First-principles data

amorphous InGaZnO4 (cooled at 270 K/ps), Ga atom (neighbours O at 1.80, 1.81, 1.87 and 1.88 Å; nearest metal Zn at 2.91 Å; 2.34 Å from the defect) at interstitial H (charge +1; as a hydroxyl; nearest metals Ga at 2.3 Å, Ga at 2.7 Å, Zn at 2.7 Å, In at 2.8 Å and Zn at 3.0 Å); r2SCAN ΔSCF (remark: not checked against measurements; a learned potential made the glass; without the cell's charged background, about 0.2 eV higher per unit of positive charge); Ga 2p chemical shift in binding energy, referenced to the average of all Ga sites in the defect-free film 0.42 eV